Compound & Space group & Theory & a-axis lattice constant [angstrom] & Lattice parameter b [angstrom] & Length of lattice vector c [angstrom] & D$_{calc}$ [g/cm³] & Mean nearest-neighbour (NN) spacing [angstrom] & β angle of the conventional unit cell [°] \\
\hline
Ni$_2$PtSi$_4$Ti & Pm, No. 6 & DFT (LDA) & 5.577 & 3.056 & 6.242 & 7.380 & 2.363 & 90.80 \\